Simulation summary

| formula | symmetry | system | functional | remark | result |
|---|---|---|---|---|---|
| tetradymite-type Sb2SeTe2 | R-3m | Ti substituting for Sb, 1 in 14 | mTASK | doubtful | net spin magnetization integrated over the cell 1 Bohr magnetons |
| HfVF6 | No. 225 | Nb incorporated on the vanadium sublattice, on 1 of 4 sublattice sites | r²SCAN | doubtful: a missing or small moment may come from starting with too little spin, or none | net spin magnetization integrated over the cell 6 Bohr magnetons |
| cubic perovskite RbMnCl3 | - | neutral missing Mn atom, calculated in a cell of 40 atoms | r²SCAN | - | net spin magnetization integrated over the cell 2.999 Bohr magnetons; largest single-site spin moment (m_max) 4.441 Bohr magnetons |
| MgNiO2 | No. 47 | N incorporated on the O sublattice (next to 4 Mg and 2 Ni), on 1 of 24 sublattice sites | r²SCAN | - | net spin magnetization integrated over the cell 1 Bohr magnetons; largest single-site spin moment (m_max) 1.663 Bohr magnetons |
| Ba3Gd4O9 | No. 146 | neutral missing Gd atom (site 1 of 4), calculated in a cell of 32 atoms | r²SCAN | - | net spin magnetization integrated over the cell 46 Bohr magnetons; largest single-site spin moment (m_max) 6.905 Bohr magnetons |
| Mg2YBiO6 | No. 146 | neutral missing Y atom, calculated in a cell of 40 atoms | LDA | - | net spin magnetization integrated over the cell 3 Bohr magnetons; largest single-site spin moment (m_max) 0.703 Bohr magnetons |
| Cs2ScTlI6 | No. 148 | Se incorporated on the I sublattice, on 1 of 18 sublattice sites | PBEsol+SOC | - | net spin magnetization integrated over the cell 1.008 Bohr magnetons; largest single-site spin moment (m_max) 0.304 Bohr magnetons; magnitude of the largest atomic orbital magnetic moment 0.026 Bohr magnetons |
| ordered InP0.4Sb0.6 | No. 8 | Pb incorporated on the In sublattice (site 3 of 5), on 1 of 15 sublattice sites | r²SCAN+rVV10 | doubtful | net spin magnetization integrated over the cell 0.291 Bohr magnetons; largest single-site spin moment (m_max) 0.051 Bohr magnetons |